DFT results

initially bare α-MoO3(010), after adsorbing 5.4 HCl per nm², 1.29 nm² cell by RPBE//r²SCAN+rVV10 (remark: a rebuilt layer, which a real surface needn't reach; the slab may be too thin) -> ΔE_vac vs. the unmodified surface (referenced to the potential deep in the slab) -0.40 eV
Si(100)-(2×1):Br (one Br on each dimer atom) with 6.8 Br per nm² replaced by F, 1.18 nm² surface cell by rev-vdW-DF2//r²SCAN+rVV10 (remark: r2SCAN+rVV10 missed its lab check on level shifts) -> ΔE_vac vs. the unmodified surface (referenced to the potential deep in the slab) 0.80 eV
initially bare α-Al2O3(1-102), after replacing 6.6 O per nm² by 2 F each, 1.22 nm² cell by HSE06//r²SCAN+rVV10 (remark: a rebuilt layer, which a real surface needn't reach) -> ΔE_vac vs. the unmodified surface (referenced to the potential deep in the slab) 2.55 eV
H-terminated Ge(100)-(2×1), one H per dimer atom, with 1.6 HCl per nm² adsorbed, 1.28 nm² surface cell by HSE06//r²SCAN+rVV10 (remark: a rebuilt layer, which a real surface needn't reach; r2SCAN+rVV10 missed its lab check on level shifts) -> ΔE_vac vs. the unmodified surface (referenced to the potential deep in the slab) 0.60 eV
Cl/β-Si3N4(0001) (reconstructed, no other adsorbates, Cl coverage 5.3 nm⁻²), 1.50 nm² surface cell by rev-vdW-DF2//r²SCAN+rVV10 (remark: a rebuilt layer, which a real surface needn't reach) -> ΔE_vac vs. the unmodified surface (referenced to the potential deep in the slab) 0.41 eV
Si0.5Ge0.5(100) p(2×2) buckled-dimer surface with 3.3 H atoms nm⁻² adsorbed on the initially clean surface, 1.23 nm² surface cell by HSE06//r²SCAN+rVV10 (remark: one random arrangement of the alloy; r2SCAN+rVV10 missed its lab check on level shifts) -> ΔE_vac vs. the unmodified surface (referenced to the potential deep in the slab) -0.12 eV
α-quartz SiO2(0001) with 9.7 F per nm², after adsorbing 0.7 HF per nm², 1.44 nm² cell by HSE06//r²SCAN+rVV10 (remark: a rebuilt layer, which a real surface needn't reach) -> ΔE_vac vs. the unmodified surface (referenced to the potential deep in the slab) -0.05 eV
initially clean (111) surface of Cu2O after 4.8 O per nm² have each been replaced by 2 Cl, 1.24 nm² surface cell by rev-vdW-DF2//r²SCAN+rVV10 (remark: a rebuilt layer, which a real surface needn't reach) -> ΔE_vac vs. the unmodified surface (referenced to the potential deep in the slab) 0.61 eV